DFT results

formula, space group, method, lattice constant a [Å], b-axis lattice constant [Å], c-axis length [Å], density [g/cc], mean nearest-neighbor separation [Å]
K2TeI2Br2, Fmmm, hybrid DFT (HSE06), 8.965, 10.51, 12.20, 3.578, 3.016